First-principles data

## Ni4ZrHfSi4 in Cmme, 2 + 2 superlattice
optPBE-vdW results
formation energy: -0.72 eV/atom

## Co3PtZr2Si4 in P-4m2
PBEsol results
formation energy: -0.91 eV/atom